First-principles data

| Crystal | Space group | Case | Theory | Remark | Emission peak energy for radiative hole capture in charge state 0 [eV] |
|---|---|---|---|---|---|
| zinc-blende ZnS | No. 216 | Si interstitial defect | r²SCAN with HSE06 band edges | a lower state may be missing; such peaks were too low in GaN | 1.02 |